LDA gives KZr<sub>5</sub>Te<sub>10</sub> in P-1, No. 2 a mass per unit volume of 5.26 g/cm3 and a Fermi-level density of states of 0.38 per eV per atom.

r2SCAN+rVV10 predicts that Rb6Na4Tl13 in Im-3 has a mass per unit volume of 6.93 g/cm3, an energy above the lowest-energy combination of other phases of -17 meV atom⁻¹, an atomization energy per atom of 1.93 eV atom⁻¹ and a Fermi-level density of states of 0.65 per eV per atom.